{"compound": "tetragonal Hf₄IrAs", "space_group": "P4/mcc", "method": "r2SCAN", "density of states within about 0.4 eV of the Fermi energy [states/eV per atom]": 0.771}
{"compound": "cubic ZrNiCu₄", "space_group": "F-43m", "system": "substitutional vanadium impurity at the zirconium site, doped with 25% vanadium", "method": "PBEsol", "density of states within about 0.4 eV of the Fermi energy [states/eV per atom]": 0.556}
{"compound": "tetragonal SrLa₄Te₅", "space_group": "I4/mmm", "system": "neutral missing tellurium atom (next to 5 La and 1 Sr), supercell of 30 atoms", "method": "PBEsol", "density of states within about 0.4 eV of the Fermi energy [states/eV per atom]": 0.689}
{"compound": "NbPt12Zn3", "space_group": "P4/mmm", "system": "Co substituting for Pt (site 2 of 5), 1 in 24", "method": "r²SCAN+rVV10", "density of states within about 0.4 eV of the Fermi energy [states/eV per atom]": 0.614, "spin polarization near the Fermi level [%]": -1.34, "net spin magnetisation per cell [μ_B]": 3.123, "maximum local spin moment [μ_B]": 2.261}